r²SCAN+rVV10 gives zirconium dibromide (ZrBr₂) (P-1, #2) an elastic modulus c45 of 1.8 GPa, an elastic modulus c46 of -0.6 GPa and an elastic modulus c56 of -1.2 GPa. r2SCAN meta-GGA predicts that Au₂V (Immm, #71) has a mean atomic spin moment of vanadium including its induced spin density of 2.39 Bohr magnetons.